Relaxed structures from a DFT study of Sc on B's site in BAs (F-43m)

They can include metastable forms and reference structures, such as a clean host or a free molecule. Learned potentials proposed many of the starting structures, and made any amorphous part.

A periodic cell (As128B127Sc), relaxed in DD-r2SCAN (10.7% exact exchange):
256
Lattice="-9.5469 9.5469 9.5469 9.5469 -9.5469 9.5469 9.5469 9.5469 -9.5469" pbc="T T T"
As 8.459 8.461 -8.46
B 9.549 7.199 -7.198
B 7.198 9.55 -7.198
As 8.366 5.989 -5.989
As 13.123 5.965 -5.964
As 5.988 8.367 -5.989
As 5.963 13.125 -5.964
B 4.772 4.773 -4.772
B 9.542 4.784 -4.783
B 14.315 4.774 -4.773
B 7.165 7.166 -4.786
B 4.783 9.544 -4.783
B 4.773 14.317 -4.773
As 3.574 3.575 -3.575
As 8.352 3.586 -3.586
As 13.112 3.585 -3.585
As 5.969 5.97 -3.587
As 10.735 5.968 -3.579
As 3.585 8.353 -3.586
As 8.353 8.354 -3.582
As 5.966 10.736 -3.579
As 3.584 13.113 -3.585
B 4.759 2.382 -2.382
B 9.542 2.391 -2.39
B 14.299 2.395 -2.395
B 2.381 4.76 -2.382
B 7.156 4.773 -2.391
B 11.922 4.779 -2.386
B 4.772 7.157 -2.391
B 9.542 7.162 -2.387
B 2.39 9.543 -2.39
B 7.16 9.543 -2.387
B 4.777 11.923 -2.386
B 2.394 14.3 -2.395
As 17.554 1.359 -1.358
As 1.358 17.556 -1.358
As 3.579 1.167 -1.167
As 8.352 1.196 -1.195
As 13.119 1.196 -1.196
As 1.166 3.581 -1.167
As 5.962 3.579 -1.191
As 10.735 3.581 -1.194
As 15.444 3.645 -1.191
As 3.578 5.963 -1.191
As 8.349 5.966 -1.195
As 13.099 5.99 -1.192
As 1.194 8.353 -1.195
As 5.965 8.351 -1.195
As 10.732 8.359 -1.192
As 3.579 10.736 -1.194
As 8.358 10.733 -1.192
As 1.195 13.12 -1.196
As 5.989 13.101 -1.192
As 3.644 15.446 -1.191
Sc 0.587 0.588 -0.588
B 4.782 -0.017 0.017
B 9.545 0.002 -0.002
B 14.314 0.004 -0.004
B 7.157 2.384 -0.001
B 11.927 2.387 -0.002
B 16.595 2.477 0.015
B -0.018 4.783 0.017
B 4.788 4.789 0.004
B 9.542 4.773 -0.002
B 14.274 4.816 0.001
B 2.383 7.158 -0.001
B 7.163 7.165 -0.001
B 11.917 7.174 0.001
B 0.001 9.546 -0.002
B 4.771 9.543 -0.002
B 2.386 11.928 -0.002
B 7.173 11.918 0.001
B 0.003 14.315 -0.004
B 4.815 14.275 0.001
B 2.476 16.596 0.015
B 2.416 2.417 0.074
As 3.587 -1.205 1.206
As 8.354 -1.191 1.192
As 13.128 -1.193 1.193
As 5.971 1.192 1.201
As 10.738 1.186 1.188
As 15.499 1.2 1.199
As -1.207 3.589 1.206
As 3.611 3.612 1.212
As 8.351 3.576 1.191
As 13.117 3.585 1.191
As 1.191 5.972 1.201
As 5.975 5.976 1.193
As 10.734 5.967 1.191
As -1.193 8.356 1.192
As 3.575 8.352 1.191
As 8.354 8.355 1.192
As 1.185 10.74 1.188
As 5.966 10.735 1.191
As -1.194 13.13 1.193
As 3.584 13.118 1.191
As 1.199 15.5 1.199
As 1.358 1.359 1.539
B 4.781 -2.395 2.395
B 9.547 -2.382 2.383
B 14.333 -2.381 2.381
B 7.163 -0.004 2.391
B 11.933 -0.003 2.386
B 4.787 2.386 2.402
B 9.545 2.371 2.374
B 14.309 2.389 2.389
B -2.396 4.782 2.395
B 2.385 4.788 2.402
B 7.16 4.772 2.383
B 11.926 4.769 2.382
B -0.005 7.164 2.391
B 4.771 7.161 2.383
B 9.542 7.157 2.384
B -2.384 9.548 2.383
B 2.37 9.546 2.374
B 7.156 9.543 2.384
B -0.005 11.935 2.386
B 4.768 11.927 2.382
B -2.382 14.334 2.381
B 2.388 14.31 2.389
B 2.476 -0.014 2.498
B -0.015 2.477 2.498
As 8.353 -3.571 3.572
As 13.134 -3.577 3.578
As 1.199 -1.198 3.594
As 5.973 -1.194 3.589
As 10.741 -1.196 3.581
As -1.2 1.2 3.594
As 3.644 1.192 3.649
As 8.355 1.188 3.581
As 13.125 1.189 3.58
As 1.19 3.645 3.649
As 5.975 3.583 3.588
As 10.738 3.554 3.557
As -1.195 5.975 3.589
As 3.582 5.976 3.588
As 8.352 5.958 3.573
As 13.129 5.96 3.572
As 10.738 8.347 3.575
As -3.572 8.354 3.572
As 1.187 8.356 3.581
As 5.957 8.353 3.573
As -1.198 10.742 3.581
As 3.553 10.74 3.557
As 8.345 10.739 3.575
As -3.578 13.135 3.578
As 1.188 13.126 3.58
As 5.959 13.13 3.572
B 9.545 4.728 4.732
B 4.727 9.546 4.732
B 9.542 -4.757 4.758
B 2.388 -2.389 4.784
B 7.163 -2.386 4.775
B 11.938 -2.39 4.774
B 0.003 0.004 4.779
B 4.815 -0.001 4.819
B 9.548 -0.004 4.775
B -2.39 2.389 4.784
B 2.394 2.395 4.794
B 7.164 2.38 4.779
B 11.932 2.377 4.769
B -0.002 4.816 4.819
B 4.773 4.774 4.778
B 11.932 7.145 4.759
B -2.387 7.164 4.775
B 2.379 7.166 4.779
B 7.151 7.152 4.765
B -4.759 9.543 4.758
B -0.005 9.549 4.775
B 9.529 9.53 4.765
B -2.391 11.939 4.774
B 2.375 11.933 4.769
B 7.144 11.933 4.759
As 8.334 -5.935 5.935
As 10.737 5.899 5.903
As -5.936 8.335 5.935
As 5.898 10.739 5.903
As 5.959 -3.571 5.965
As 10.737 -3.584 5.969
As 3.584 -1.19 5.976
As 8.355 -1.195 5.971
As 1.195 1.196 5.974
As 5.989 1.193 5.994
As 10.74 1.189 5.967
As -1.191 3.585 5.976
As 3.584 3.585 5.982
As 8.356 3.571 5.963
As -3.572 5.96 5.965
As 1.191 5.99 5.994
As 5.963 5.965 5.97
As 8.34 8.341 5.959
As -1.196 8.357 5.971
As 3.57 8.357 5.963
As -3.585 10.738 5.969
As 1.188 10.741 5.967
B 9.472 -7.13 7.13
B 9.532 7.049 7.071
B -7.131 9.474 7.13
B 7.048 9.533 7.071
B 7.144 -4.759 7.161
B 4.768 -2.381 7.167
B 9.547 -2.388 7.163
B 2.386 0.002 7.166
B 7.173 -0.001 7.176
B 0.001 2.387 7.166
B 4.777 2.386 7.171
B 9.548 2.381 7.16
B -2.382 4.769 7.167
B 2.385 4.779 7.171
B 7.157 4.763 7.158
B -4.76 7.145 7.161
B -0.002 7.174 7.176
B 4.762 7.158 7.158
B -2.39 9.548 7.163
B 2.38 9.549 7.16
As 8.347 5.953 8.348
As 5.952 8.349 8.348
As 8.345 -3.575 8.356
As 5.966 -1.191 8.359
As 3.579 1.195 8.359
As 8.358 1.193 8.361
As 1.193 3.581 8.359
As 5.966 3.58 8.358
As -1.192 5.967 8.359
As 3.578 5.968 8.358
As -3.576 8.347 8.356
As 1.192 8.359 8.361
B 0.001 0.002 9.548
B 7.198 7.199 9.544
B 7.156 -2.383 9.551
B 4.771 0.002 9.552
B 2.39 2.391 9.551
B 7.16 2.388 9.551
B 0.001 4.773 9.552
B 4.783 4.784 9.551
B -2.384 7.157 9.551
B 2.386 7.162 9.551
As 5.957 -3.572 10.741
As 3.575 -1.19 10.742
As 1.194 1.196 10.742
As 5.965 1.195 10.744
As -1.191 3.576 10.742
As 3.585 3.586 10.741
As -3.574 5.958 10.741
As 1.194 5.966 10.744
As 5.988 5.989 10.727
B 4.771 -2.383 11.933
B 2.383 0.001 11.936
B 0 2.384 11.936
B 4.772 2.392 11.938
B -2.384 4.772 11.933
B 2.391 4.773 11.938
As 3.578 1.191 13.131
As 1.19 3.579 13.131
B 2.381 2.382 14.334
As 1.166 1.167 15.514

A periodic cell (As128B127Sc, charge +1, net moment 1 μB), relaxed in r2SCAN:
256
Lattice="-9.5691 9.5691 9.5691 9.5691 -9.5691 9.5691 9.5691 9.5691 -9.5691" pbc="T T T"
As 8.303 8.303 -8.1
B 9.577 7.109 -7.085
B 7.108 9.578 -7.085
As 8.372 5.933 -5.925
As 5.933 8.372 -5.925
B 4.784 4.785 -4.781
B 9.57 4.754 -4.75
B 7.17 7.17 -4.767
B 4.754 9.571 -4.75
B 9.566 9.567 -4.776
As 3.59 3.591 -3.586
As 8.374 3.572 -3.568
As 13.148 3.597 -3.591
As 5.976 5.977 -3.575
As 10.763 5.977 -3.579
As 3.571 8.374 -3.568
As 8.37 8.37 -3.581
As 5.977 10.763 -3.579
As 3.597 13.148 -3.591
B 4.797 2.398 -2.396
B 9.569 2.383 -2.38
B 14.338 2.41 -2.387
B 2.397 4.797 -2.396
B 7.178 4.782 -2.385
B 11.956 4.789 -2.385
B 4.782 7.179 -2.385
B 9.568 7.177 -2.387
B 2.383 9.57 -2.38
B 7.176 9.568 -2.387
B 4.789 11.957 -2.385
B 2.409 14.338 -2.387
As 3.609 1.203 -1.203
As 8.374 1.192 -1.191
As 13.146 1.206 -1.195
As 1.202 3.61 -1.203
As 5.984 3.59 -1.193
As 10.762 3.59 -1.192
As 3.589 5.985 -1.193
As 8.372 5.981 -1.193
As 1.192 8.374 -1.191
As 5.98 8.373 -1.193
As 3.589 10.762 -1.192
As 1.206 13.146 -1.195
B 9.568 -0.001 0
B 14.331 0.021 0.021
B 2.374 2.375 -0.014
B 7.177 2.391 0.001
B 11.955 2.398 0.005
B 4.781 4.782 -0.002
B 9.567 4.786 0.003
B 2.391 7.178 0.001
B 7.175 7.175 0.001
B -0.001 9.569 0
B 4.785 9.567 0.003
B 9.568 9.568 0
B 2.397 11.955 0.005
B 0.02 14.332 0.021
As 3.609 -1.203 1.203
As 8.374 -1.192 1.192
As 13.146 -1.196 1.207
As 1.18 1.181 1.181
As 5.983 1.195 1.196
As 10.762 1.195 1.196
As 15.547 1.206 1.206
As -1.203 3.61 1.203
As 3.581 3.581 1.19
As 8.372 3.587 1.196
As 13.152 3.595 1.197
As 1.195 5.983 1.196
As 5.978 5.978 1.195
As 10.764 5.983 1.195
As -1.192 8.374 1.192
As 3.587 8.373 1.196
As 8.372 8.372 1.195
As 1.195 10.763 1.196
As 5.982 10.765 1.195
As -1.196 13.146 1.207
As 3.594 13.153 1.197
As 1.206 15.548 1.206
B 4.797 -2.397 2.398
B 9.569 -2.38 2.384
B 14.338 -2.388 2.41
B 2.374 -0.014 2.375
B 7.177 0.001 2.392
B 11.955 0.005 2.398
B -0.015 2.375 2.375
B 4.775 2.385 2.385
B 9.566 2.389 2.389
B 14.347 2.398 2.398
B -2.397 4.797 2.398
B 2.385 4.775 2.385
B 7.171 4.781 2.389
B 11.959 4.786 2.391
B 0.001 7.178 2.392
B 4.78 7.172 2.389
B 9.569 7.178 2.39
B -2.381 9.57 2.384
B 2.388 9.567 2.389
B 7.178 9.569 2.39
B 0.004 11.955 2.398
B 4.786 11.959 2.391
B -2.388 14.338 2.41
B 2.397 14.347 2.398
As 3.59 -3.587 3.591
As 8.374 -3.569 3.572
As 13.148 -3.591 3.598
As 1.202 -1.203 3.61
As 5.984 -1.194 3.59
As 10.762 -1.192 3.59
As -1.203 1.203 3.61
As 3.581 1.19 3.582
As 8.372 1.196 3.588
As 13.152 1.196 3.595
As -3.587 3.591 3.591
As 1.189 3.581 3.582
As 5.975 3.584 3.585
As 10.767 3.58 3.58
As -1.194 5.985 3.59
As 3.584 5.976 3.585
As 8.376 5.975 3.582
As -3.569 8.374 3.572
As 1.195 8.373 3.588
As 5.974 8.376 3.582
As -1.193 10.762 3.59
As 3.579 10.767 3.58
As -3.592 13.148 3.597
As 1.196 13.153 3.595
B 4.784 -4.781 4.785
B 9.57 -4.751 4.754
B 2.397 -2.397 4.797
B 7.178 -2.385 4.782
B 11.957 -2.386 4.789
B 4.781 -0.002 4.782
B 9.567 0.003 4.786
B -2.397 2.398 4.797
B 2.385 2.385 4.776
B 7.171 2.389 4.781
B 11.959 2.391 4.786
B -4.782 4.785 4.785
B -0.003 4.782 4.782
B 4.778 4.779 4.779
B 9.569 4.77 4.77
B -2.386 7.179 4.782
B 2.388 7.172 4.781
B 7.164 7.165 4.772
B -4.751 9.571 4.754
B 0.002 9.567 4.786
B 4.769 9.57 4.77
B -2.386 11.957 4.789
B 2.391 11.959 4.786
As 8.372 -5.926 5.934
As 10.798 5.946 5.946
As -5.926 8.372 5.934
As 8.383 8.384 5.919
As 5.946 10.799 5.946
As 5.976 -3.576 5.977
As 10.763 -3.58 5.977
As 3.589 -1.194 5.985
As 8.372 -1.193 5.981
As 1.195 1.196 5.984
As 5.978 1.195 5.978
As 10.764 1.195 5.983
As -1.194 3.59 5.985
As 3.584 3.584 5.976
As 8.376 3.581 5.975
As -3.576 5.977 5.977
As 1.195 5.978 5.978
As 5.977 5.977 5.977
As -1.193 8.373 5.981
As 3.581 8.376 5.975
As -3.58 10.763 5.977
As 1.195 10.765 5.983
B 9.577 -7.085 7.109
B 9.639 7.128 7.128
B -7.086 9.578 7.109
B 7.127 9.64 7.128
B 7.17 -4.767 7.17
B 4.782 -2.385 7.179
B 9.568 -2.387 7.177
B 2.391 0.001 7.178
B 7.175 0.001 7.176
B 0.001 2.391 7.178
B 4.78 2.389 7.172
B 9.569 2.39 7.179
B -2.386 4.782 7.179
B 2.388 4.781 7.172
B 7.164 4.772 7.165
B -4.767 7.17 7.17
B 0 7.175 7.176
B 4.771 7.165 7.165
B -2.388 9.568 7.177
B 2.389 9.569 7.179
As 8.303 -8.1 8.304
As -8.101 8.303 8.304
As 5.933 -5.926 8.373
As 3.571 -3.569 8.375
As 8.37 -3.581 8.371
As 1.192 -1.191 8.375
As 5.98 -1.193 8.373
As -1.192 1.192 8.375
As 3.587 1.196 8.373
As 8.372 1.195 8.372
As -3.569 3.572 8.375
As 1.195 3.587 8.373
As 5.974 3.581 8.377
As -5.926 5.933 8.373
As 8.383 5.919 8.384
As -1.193 5.981 8.373
As 3.581 5.975 8.377
As -3.581 8.37 8.371
As 1.195 8.372 8.372
As 5.918 8.384 8.384
Sc 8.668 8.668 8.668
B 7.108 -7.085 9.578
B 4.754 -4.751 9.571
B 9.566 -4.776 9.567
B 2.383 -2.38 9.57
B 7.176 -2.387 9.568
B 4.785 0.003 9.568
B -2.381 2.383 9.57
B 2.388 2.389 9.567
B 7.178 2.39 9.569
B -4.751 4.754 9.571
B 0.002 4.786 9.568
B 4.769 4.77 9.57
B -7.086 7.109 9.578
B 7.127 7.128 9.64
B -2.388 7.177 9.568
B 2.389 7.178 9.569
B -4.777 9.567 9.567
As 5.977 -3.58 10.763
As 3.589 -1.192 10.763
As 1.195 1.195 10.763
As 5.982 1.195 10.765
As -1.193 3.59 10.763
As 3.579 3.58 10.768
As 5.946 5.946 10.799
As -3.58 5.977 10.763
As 1.195 5.983 10.765
B 4.789 -2.386 11.957
B 2.397 0.005 11.956
B 0.004 2.398 11.956
B 4.786 2.391 11.96
B -2.386 4.789 11.957
B 2.391 4.786 11.96
As 3.597 -3.591 13.149
As 1.206 -1.196 13.147
As -1.196 1.206 13.147
As -3.592 3.597 13.149
As 3.594 1.196 13.153
As 1.196 3.595 13.153
B 2.409 -2.388 14.339
B 0.02 0.021 14.332
B -2.388 2.41 14.339
B 2.397 2.398 14.348
As 1.206 1.206 15.548

A periodic cell (As128B127Sc), relaxed in r2SCAN:
256
Lattice="-9.5691 9.5691 9.5691 9.5691 -9.5691 9.5691 9.5691 9.5691 -9.5691" pbc="T T T"
As 8.481 8.482 -8.482
B 9.571 7.216 -7.216
B 7.215 9.572 -7.216
As 8.385 6.003 -6.003
As 13.154 5.978 -5.978
As 6.002 8.387 -6.003
As 5.977 13.155 -5.978
B 4.783 4.784 -4.784
B 9.564 4.795 -4.795
B 14.349 4.785 -4.785
B 7.182 7.183 -4.798
B 4.794 9.566 -4.795
B 4.784 14.35 -4.785
As 3.582 3.584 -3.583
As 8.371 3.595 -3.594
As 13.142 3.594 -3.593
As 5.983 5.984 -3.596
As 10.76 5.981 -3.587
As 3.594 8.373 -3.594
As 8.372 8.373 -3.59
As 5.98 10.761 -3.587
As 3.593 13.143 -3.593
B 4.77 2.388 -2.387
B 9.564 2.396 -2.396
B 14.332 2.401 -2.4
B 2.387 4.771 -2.387
B 7.172 4.784 -2.397
B 11.95 4.79 -2.391
B 4.783 7.173 -2.397
B 9.564 7.178 -2.393
B 2.395 9.565 -2.396
B 7.177 9.566 -2.393
B 4.788 11.951 -2.391
B 2.4 14.333 -2.4
As 17.596 1.36 -1.359
As 1.359 17.598 -1.359
As 3.588 1.17 -1.17
As 8.371 1.198 -1.198
As 13.15 1.199 -1.199
As 1.169 3.589 -1.17
As 5.976 3.587 -1.193
As 10.759 3.589 -1.197
As 15.481 3.653 -1.194
As 3.586 5.977 -1.193
As 8.369 5.98 -1.197
As 13.13 6.004 -1.195
As 1.197 8.372 -1.198
As 5.979 8.37 -1.197
As 10.757 8.379 -1.195
As 3.588 10.761 -1.197
As 8.377 10.758 -1.195
As 6.003 13.131 -1.195
As 1.198 13.151 -1.199
As 3.652 15.482 -1.194
Sc 0.595 0.596 -0.595
B 4.793 -0.017 0.017
B 9.567 0.002 -0.002
B 14.347 0.004 -0.004
B 7.174 2.39 -0.001
B 11.955 2.393 -0.002
B 16.633 2.482 0.014
B -0.018 4.794 0.017
B 4.799 4.8 0.004
B 9.564 4.784 -0.002
B 14.308 4.827 0.001
B 2.389 7.175 -0.001
B 7.18 7.181 -0.001
B 11.944 7.19 0.001
B 0.001 9.568 -0.002
B 4.782 9.565 -0.002
B 7.189 11.946 0.001
B 2.392 11.956 -0.002
B 0.003 14.348 -0.004
B 4.825 14.309 0.001
B 2.481 16.635 0.014
B 2.421 2.423 0.074
As 3.595 -1.208 1.209
As 8.374 -1.194 1.195
As 13.159 -1.196 1.196
As 5.985 1.195 1.204
As 10.763 1.189 1.191
As 15.535 1.202 1.202
As -1.209 3.597 1.209
As 3.619 3.62 1.215
As 8.371 3.584 1.194
As 13.147 3.593 1.193
As 1.193 5.986 1.204
As 5.988 5.99 1.196
As 10.759 5.981 1.194
As -1.195 8.375 1.195
As 3.583 8.372 1.194
As 8.374 8.375 1.195
As 1.188 10.764 1.191
As 5.979 10.76 1.194
As 3.592 13.149 1.193
As -1.197 13.16 1.196
As 1.201 15.536 1.202
As 1.359 1.36 1.541
B 4.792 -2.4 2.401
B 9.569 -2.388 2.388
B 14.366 -2.386 2.387
B 7.179 -0.004 2.396
B 11.961 -0.003 2.391
B 4.798 2.392 2.408
B 9.567 2.376 2.379
B 14.342 2.395 2.395
B -2.401 4.793 2.401
B 2.39 4.799 2.408
B 7.176 4.783 2.389
B 11.954 4.78 2.387
B -0.005 7.18 2.396
B 4.782 7.178 2.389
B 9.564 7.173 2.389
B -2.389 9.571 2.388
B 2.375 9.568 2.379
B 7.172 9.565 2.389
B -0.005 11.962 2.391
B 4.779 11.955 2.387
B 2.393 14.343 2.395
B -2.388 14.367 2.387
B 2.481 -0.014 2.504
B -0.015 2.482 2.504
As 8.373 -3.58 3.58
As 13.164 -3.585 3.586
As 1.201 -1.201 3.603
As 5.987 -1.197 3.597
As 10.766 -1.199 3.59
As -1.203 1.202 3.603
As 8.374 1.191 3.589
As 13.156 1.192 3.588
As 5.988 3.591 3.596
As 10.763 3.562 3.565
As -1.198 5.988 3.597
As 3.59 5.99 3.596
As 8.371 5.972 3.581
As 13.159 5.974 3.58
As -3.581 8.374 3.58
As 1.19 8.375 3.589
As 5.971 8.372 3.581
As 10.763 8.366 3.584
As -1.2 10.767 3.59
As 3.561 10.764 3.565
As 8.365 10.764 3.584
As -3.587 13.165 3.586
As 1.19 13.157 3.588
As 5.972 13.16 3.58
As 3.652 1.194 3.657
As 1.193 3.653 3.657
B 9.567 4.74 4.743
B 4.738 9.568 4.743
B 9.564 -4.769 4.769
B 2.393 -2.394 4.795
B 7.179 -2.391 4.786
B 11.965 -2.396 4.785
B 0.003 0.004 4.79
B 4.825 -0.001 4.83
B 9.57 -0.004 4.786
B -2.395 2.395 4.795
B 2.4 2.401 4.805
B 7.181 2.386 4.79
B 11.96 2.382 4.78
B -0.002 4.827 4.83
B 4.784 4.785 4.789
B -2.393 7.181 4.786
B 2.385 7.182 4.79
B 7.168 7.169 4.777
B 11.96 7.162 4.771
B -4.77 9.565 4.769
B -0.005 9.571 4.786
B 9.551 9.552 4.776
B -2.397 11.967 4.785
B 2.381 11.961 4.78
B 7.161 11.961 4.771
As 8.353 -5.949 5.949
As 10.762 5.913 5.917
As -5.95 8.355 5.949
As 5.912 10.764 5.917
As 5.972 -3.58 5.978
As 10.762 -3.592 5.982
As 3.592 -1.193 5.99
As 8.375 -1.197 5.985
As 1.198 1.199 5.988
As 6.003 1.195 6.007
As 10.765 1.192 5.981
As -1.194 3.593 5.99
As 3.593 3.594 5.996
As 8.375 3.579 5.977
As -3.581 5.974 5.978
As 1.194 6.004 6.007
As 5.977 5.978 5.984
As -1.199 8.376 5.985
As 3.578 8.376 5.976
As 8.36 8.361 5.973
As -3.593 10.763 5.982
As 1.19 10.766 5.981
B 9.494 -7.147 7.147
B 9.554 7.066 7.088
B -7.148 9.495 7.147
B 7.064 9.555 7.088
B 7.161 -4.77 7.178
B 4.779 -2.387 7.184
B 9.569 -2.394 7.18
B 2.392 0.002 7.183
B 7.189 -0.001 7.193
B 0.001 2.393 7.183
B 4.788 2.392 7.188
B 9.57 2.387 7.177
B -2.388 4.78 7.184
B 2.391 4.79 7.188
B 7.174 4.774 7.175
B -4.771 7.162 7.178
B -0.002 7.19 7.193
B 4.773 7.175 7.175
B -2.395 9.57 7.18
B 2.386 9.571 7.177
As 8.365 -3.583 8.375
As 5.979 -1.194 8.379
As 3.588 1.197 8.378
As 8.377 1.195 8.38
As 1.196 3.589 8.378
As 5.98 3.588 8.378
As -1.195 5.981 8.379
As 3.587 5.981 8.378
As 8.367 5.967 8.367
As -3.584 8.366 8.375
As 1.194 8.379 8.38
As 5.966 8.368 8.367
B 7.172 -2.389 9.574
B 0.001 0.002 9.571
B 4.782 0.002 9.574
B 2.395 2.396 9.573
B 7.177 2.393 9.573
B 0.001 4.784 9.574
B 4.794 4.795 9.573
B -2.39 7.173 9.574
B 2.392 7.178 9.573
B 7.215 7.216 9.567
As 5.971 -3.581 10.766
As 3.583 -1.193 10.767
As 1.197 1.198 10.767
As 5.979 1.198 10.769
As -1.194 3.584 10.767
As 3.594 3.595 10.766
As -3.582 5.972 10.766
As 1.197 5.98 10.769
As 6.002 6.003 10.752
B 4.782 -2.388 11.961
B 2.389 0.001 11.964
B 0 2.39 11.964
B 4.783 2.397 11.965
B -2.39 4.783 11.961
B 2.396 4.784 11.965
As 3.586 1.194 13.161
As 1.193 3.587 13.161
B 2.387 2.388 14.367
As 1.169 1.17 15.55
